NaSrScF6 (space group P312, no. 149) / optB88-vdW (remark: without LO-TO splitting) / highest zone-center phonon frequency: 494 cm⁻¹
B5P3AsSb (space group R3m, no. 160) / PBEsol (remark: without LO-TO splitting) / highest zone-center phonon frequency: 807 cm⁻¹
Zr2WTiSi4 (space group Pm, no. 6) / PBEsol (remark: without LO-TO splitting) / highest zone-center phonon frequency: 437 cm⁻¹
TiAl2 (space group Cmmm) / PBEsol (remark: without LO-TO splitting) / highest zone-center phonon frequency: 357 cm⁻¹
AlInGa2S4Se2 (space group P1, no. 1), uniaxially strained by +0.8% along [010] / MACE-MPA-0 (machine-learned potential) (remark: without LO-TO splitting) / highest zone-center phonon frequency: 400 cm⁻¹
K2MgH3F (space group Immm) / r2SCAN (remark: without LO-TO splitting) / highest zone-center phonon frequency: 1225 cm⁻¹
WC-type tantalum carbide, [11-20]–[1-100] shear strain: +2.25% / HSE06 (remark: without LO-TO splitting) / highest zone-center phonon frequency: 516 cm⁻¹
PdSi (space group Pm-3m) / PET-MAD-S 1.6 (machine-learned potential) (remark: without LO-TO splitting) / highest zone-center phonon frequency: 171 cm⁻¹
ScTiCu4In2 (space group P4/mmm, no. 123) / HSEsol (remark: without LO-TO splitting) / highest zone-center phonon frequency: 258 cm⁻¹
pyrochlore lutetium hafnate (space group Fd-3m, no. 227) / r2SCAN+D3(BJ)-ATM (remark: without LO-TO splitting) / highest zone-center phonon frequency: 815 cm⁻¹
Zr4W (space group I4/m, no. 87) / PBEsol (remark: without LO-TO splitting) / highest zone-center phonon frequency: 191 cm⁻¹
TaCuAl4 (space group P4/mmm) / PBEsol (remark: without LO-TO splitting) / highest zone-center phonon frequency: 324 cm⁻¹
In3Ga2P2Sb3 (space group R3m, no. 160), uniaxially strained by -0.5% along [0001] / PBEsol (remark: without LO-TO splitting) / highest zone-center phonon frequency: 313 cm⁻¹
RaCd2As2 (space group P-3m1, no. 164) / r2SCAN (remark: without LO-TO splitting) / highest zone-center phonon frequency: 163 cm⁻¹
Rh2CuAl (space group Fm-3m, no. 225) / HSE06 (remark: without LO-TO splitting) / highest zone-center phonon frequency: 302 cm⁻¹
VPd3 (space group Pm-3m, no. 221), +2.4% biaxial strain in (111), no Poisson relaxation / PBEsol (remark: not the ground state; without LO-TO splitting) / highest zone-center phonon frequency: 205 cm⁻¹